* α-cristobalite SiO2(101) with 4.9 single silanols per nm², band of the Si-O stretch of OH bonded to Hf and Si (one mode per cell) at the reacting site after the step Hf-O-H* + SiH(NMe2)3 → Hf-O-SiH(NMe2)2* + HNMe2 (earlier: HfCl4 binds at O-H and loses Cl as HCl, then H2O replaces the grafted group's Cl with OH, releasing HCl (three times)), 1.6 nm² cell: rev-vdW-DF2 (remark: the product may have lower forms) average bond length for the stretching mode 1.682 Å
* β-Si3N4(0001) covered with OH (6.0 nm⁻²) and NH (6.0 nm⁻²), band of the antisymmetric Hf-Cl stretch of Cl bonded to Hf (2 modes per cell) at the reacting site after the step O-H* + HfCl4 → O-HfCl3* + HCl, computational cell 1.5 nm² in area: r2SCAN+rVV10 (remark: the product may have lower forms) average bond length for the stretching mode 2.313 Å, bond-parallel Cartesian force constant k_∥ between the two bonded atoms 15.9 eV/Å²
* bare Si(100), with buckled dimers (p(2×2)), band of the antisymmetric Si-C stretch of CH3 bonded to Si (mixed with the rock of CH3 bonded to Si; the lower in wavenumber of 2 such; one mode per cell) at the reacting site after the step SiMe3Cl → SiMe3* + Cl*, 1.2 nm² cell: rev-vdW-DF2 (remark: the product may have lower forms) average bond length for the stretching mode 1.887 Å